Calculated properties

formula & symmetry & system & theory & strain energy per atom [meV/atom] & longitudinal stress in uniaxial tension (+) or compression (−) [GPa] \\
\hline
magnesium boron nitride & P4/mmm & -2.4% uniaxial strain along [110] & r²SCAN & 3.236 & -4.068 \\